Computed values

Calculations on wurtz-stannite Ag2CdSiS4 with DFT-r2SCAN (remark: without LO-TO splitting) yield a highest zone-center phonon frequency of 520 cm⁻¹.
With r²SCAN+U, we obtain for Ni2P5O15 (P2/c) (remark: without LO-TO splitting) a highest zone-center phonon frequency of 1276 cm⁻¹.